Compound & Symmetry & Case & Theory & Lattice constant a [Å] & Lattice constant b [Å] & Lattice constant c [Å] & Mean distance from the doped site to its 4 nearest neighbours [Å] & Change in volume per atom [%] \\
\hline
AlIn4P3As2 & Cm, No. 8 & As-site Si, 1/6 substitution & r²SCAN & 7.213 & 20.87 & 4.148 & 2.530 & -0.087 \\